unsaturated bond on a Ga atom bonded to three N atoms, close to the interface of Al2O3 on Al0.25Ga0.75N(0001), 0.9 Å into the Al0.25Ga0.75N from interface 1, the Ga face, (0001), of Al0.25Ga0.75N against Al2O3, total charge 0, reaction: Ga-H + NH3 → Ga-NH2 + H2; r2SCAN+rVV10 (remark: one path at one site in one model; an end point may not be fully relaxed; not checked against measurements); IS energy vs. isolated neutral passivated site + NH3(g) 0.81 eV; energy of the transition state with respect to a lone neutral passivated site and a free NH3 molecule 1.56 eV; E_final − [E(isolated neutral passivated site) + E(NH3, gas)] 0.83 eV